DFT results

DFT (r2SCAN) predicts that FeNi2Cu (space group Pmmm) has a formation enthalpy of 0.0 eV atom⁻¹.
r2SCAN+U gives CaCu(CO3)2 (space group P-1) a formation enthalpy of -1.9 eV atom⁻¹.
DFT (r2SCAN) gives Y$_{3}$Au$_{2}$Al$_{7}$ (space group Cmmm) a formation enthalpy of -0.6 eV atom⁻¹.
r2SCAN+rVV10 predicts that BaMgS$_{2}$ (space group Cmcm) has a formation enthalpy of -2.1 eV atom⁻¹.
DFT (r2SCAN) gives Mn4Pd5Cu (space group Pmmm) a formation enthalpy of -0.5 eV atom⁻¹.
DFT (r2SCAN) predicts that Ca$_{2}$RuSn$_{3}$ (space group P6$_{3}$/mmc) has a formation enthalpy of -0.5 eV atom⁻¹.
DFT (r2SCAN) predicts that Tl$_{2}$InPu$_{3}$O$_{12}$ (space group C2) has a formation enthalpy of -2.1 eV atom⁻¹.
r2SCAN+U gives AgCuPuO$_{5}$ (space group C2/c) a formation enthalpy of -1.5 eV atom⁻¹.
DFT (r2SCAN) predicts that RaCuO$_{2}$ (space group Cmcm) has a formation enthalpy of -1.8 eV atom⁻¹.
r2SCAN+rVV10 gives K$_{2}$MoO$_{2}$S$_{2}$ (space group C2/c) a formation enthalpy of -1.7 eV atom⁻¹.
r2SCAN+rVV10 predicts that RbNaAgP (space group P2$_{1}$/m) has a formation enthalpy of -0.4 eV atom⁻¹.
DFT (r2SCAN) predicts that La$_{8}$IrGa$_{2}$ (space group C2/m) has a formation enthalpy of -0.4 eV atom⁻¹.
DFT (r2SCAN) predicts that HgHfGeO$_{5}$ (space group C2/c) has a formation enthalpy of -2.2 eV atom⁻¹.
DFT (r2SCAN) predicts that Y$_{4}$Ge$_{2}$SeS (space group P2/m) has a formation enthalpy of -1.7 eV atom⁻¹.
r2SCAN+rVV10 gives GdSbSe (space group P4/nmm) a formation enthalpy of -1.6 eV atom⁻¹.
DFT (r2SCAN) gives Hf$_{3}$Mn$_{2}$Fe (space group P4/mmm) a formation enthalpy of 0.0 eV atom⁻¹.
r2SCAN+U gives BaMoF$_{6}$ (space group R$\bar{3}$) a formation enthalpy of -3.3 eV atom⁻¹.
DFT (r2SCAN) predicts that Mg$_{2}$PdAu$_{4}$ (space group I4/mmm) has a formation enthalpy of -0.5 eV atom⁻¹.
DFT (r2SCAN) predicts that ErMnSi (space group Pnma) has a formation enthalpy of -0.7 eV atom⁻¹.
DFT (r2SCAN) gives Li$_{4}$PbCrO$_{6}$ (space group C2) a formation enthalpy of -1.9 eV atom⁻¹.
DFT (r2SCAN) predicts that Sr$_{2}$Rh (space group Pnma) has a formation enthalpy of -0.1 eV atom⁻¹.
r2SCAN+U+rVV10 gives Na$_{2}$Mn$_{3}$Br$_{6}$Cl$_{2}$ (space group R$\bar{3}$m) a formation enthalpy of -1.5 eV atom⁻¹.
r2SCAN+rVV10 predicts that Na$_{3}$Y$_{3}$ThTe$_{8}$ (space group R$\bar{3}$m) has a formation enthalpy of -1.5 eV atom⁻¹.
DFT (r2SCAN) gives TiTaSn$_{4}$ (space group I4/mcm) a formation enthalpy of -0.1 eV atom⁻¹.
DFT (r2SCAN) predicts that CuNi$_{3}$Se$_{6}$ (space group R3) has a formation enthalpy of -0.2 eV atom⁻¹.
r2SCAN+U gives Sr$_{2}$NiF$_{8}$ (space group C2/m) a formation enthalpy of -3.0 eV atom⁻¹.
r2SCAN+U+rVV10 predicts that MnScCl$_{6}$ (space group C2) has a formation enthalpy of -1.8 eV atom⁻¹.
DFT (r2SCAN) predicts that PtAg$_{8}$Au$_{2}$ (space group Immm) has a formation enthalpy of 0.0 eV atom⁻¹.
DFT (r2SCAN) predicts that K$_{2}$TiOS$_{2}$ (space group C2/c) has a formation enthalpy of -2.0 eV atom⁻¹.
DFT (r2SCAN) predicts that CoRh$_{4}$CuGa$_{2}$ (space group P4/mmm) has a formation enthalpy of -0.4 eV atom⁻¹.
DFT (r2SCAN) gives Ba$_{2}$Sr$_{2}$Pd$_{3}$ (space group C2/m) a formation enthalpy of -0.5 eV atom⁻¹.
DFT (r2SCAN) gives Nb2MnFe5B2 (space group P4/mbm) a formation enthalpy of -0.2 eV atom⁻¹.